First-principles data

Calculations on Ni7Pt intermetallic (Fm-3m) with r2SCAN meta-GGA yield an equilibrium crystal shape (ECS) elongation of 1, an ECS flatness of 1, a weighted surface energy of the Wulff shape of 2.124 J/m², an E_f of a 5 nm nanoparticle of 0.157 eV atom⁻¹ and a Wulff crystal sphericity of 0.93.
Calculations on Pd2F5 (P-1) with r2SCAN meta-GGA yield an equilibrium crystal shape (ECS) elongation of 1.319, an ECS flatness of 1.02, a Wulff area fraction of the main facet family of 24 %, a weighted surface energy of the Wulff shape of 0.39 J/m² and an E_f of a 5 nm nanoparticle of -1.368 eV atom⁻¹.
With r2SCAN+rVV10, we obtain for α-Al2O3 an equilibrium crystal shape (ECS) elongation of 1, an ECS flatness of 1.039, a Wulff area fraction of the main facet family of 39 %, a weighted surface energy of the Wulff shape of 2.24 J/m², an E_f of a 5 nm nanoparticle of -3.218 eV atom⁻¹ and a Wulff crystal sphericity of 0.95. Experiment gives Al2O3 (R-3c) a mean surface energy of 1 J/m² (from equilibrium with liquid nickel, sessile drop).
Calculations on La4PS3 (I4/mmm) with r2SCAN+rVV10 yield an equilibrium crystal shape (ECS) elongation of 1, an ECS flatness of 1, a weighted surface energy of the Wulff shape of 0.84 J/m², an E_f of a 5 nm nanoparticle of -2.138 eV atom⁻¹ and an area fraction of {001} facets in the Wulff shape of 33.3 %.
With r2SCAN+rVV10, we obtain for Lu3Ir (Pnma) an equilibrium crystal shape (ECS) elongation of 1.01, an ECS flatness of 1.04, a Wulff area fraction of the main facet family of 20 %, a weighted surface energy of the Wulff shape of 1.47 J/m², an E_f of a 5 nm nanoparticle of -0.370 eV atom⁻¹ and a Wulff crystal sphericity of 0.97.
Calculations on barium zinc niobium oxide (Ba3ZnNb2O9) (P-3m1) with r2SCAN meta-GGA yield an equilibrium crystal shape (ECS) elongation of 1, an ECS flatness of 1.18, a Wulff area fraction of the main facet family of 50 %, a weighted surface energy of the Wulff shape of 0.98 J/m², an E_f of a 5 nm nanoparticle of -2.908 eV atom⁻¹ and a Wulff crystal sphericity of 0.94.
Calculations on Fe5GeB2 (I4/mcm) with r2SCAN meta-GGA yield an equilibrium crystal shape (ECS) elongation of 1, an ECS flatness of 1.13, a Wulff area fraction of the main facet family of 34 %, a weighted surface energy of the Wulff shape of 2.07 J/m², an E_f of a 5 nm nanoparticle of 0.007 eV atom⁻¹ and a Wulff crystal sphericity of 0.96.
Calculations on SrZr(BO3)2 (R-3) with r2SCAN+rVV10 (remark: with most of the surface rearranged) yield an equilibrium crystal shape (ECS) elongation of 1, a Wulff area fraction of the main facet family of 66 %, a weighted surface energy of the Wulff shape of 0.92 J/m², an E_f of a 5 nm nanoparticle of -3.118 eV atom⁻¹ and a Wulff crystal sphericity of 0.90.
Calculations on Tb4TeSe3 (P63/mmc) with r2SCAN+rVV10 yield an equilibrium crystal shape (ECS) elongation of 1.07, an ECS flatness of 1, a weighted surface energy of the Wulff shape of 0.99 J/m², an E_f of a 5 nm nanoparticle of -1.780 eV atom⁻¹ and a Wulff crystal sphericity of 0.94.
Calculations on zinc blende ZnS (F-43m) with r2SCAN+rVV10 yield an equilibrium crystal shape (ECS) elongation of 1, an ECS flatness of 1, a Wulff area fraction of the main facet family of 99 %, a weighted surface energy of the Wulff shape of 0.695 J/m², an E_f of a 5 nm nanoparticle of -0.862 eV atom⁻¹ and a Wulff crystal sphericity of 0.91.
Calculations on Lu4SiS3 (I4/mmm) with r2SCAN+rVV10 yield an equilibrium crystal shape (ECS) elongation of 1.06, an ECS flatness of 1, a weighted surface energy of the Wulff shape of 0.98 J/m², an E_f of a 5 nm nanoparticle of -1.708 eV atom⁻¹, a Wulff crystal sphericity of 0.81 and an area fraction of {001} facets in the Wulff shape of 31.2 %.
Calculations on beta-NbON with r2SCAN meta-GGA yield an equilibrium crystal shape (ECS) elongation of 1.113, an ECS flatness of 1.12, a Wulff area fraction of the main facet family of 34 %, a weighted surface energy of the Wulff shape of 1.37 J/m², an E_f of a 5 nm nanoparticle of -1.875 eV atom⁻¹ and a Wulff crystal sphericity of 0.91.